| Formula | System | Method | Remark | Shortest bond from adsorbate Mo to surface B [Å] | Longest C-C bond length within the adsorbate [Å] |
|---|---|---|---|---|---|
| Mo((CH3)3CN)2(N(CH3)2)2 adsorbed on Mo(110) precovered with 24.0 B per nm² | 1.75 nm² cell | rev-vdW-DF2 | the search may have missed a lower arrangement of the layer | 2.33 | 1.55 |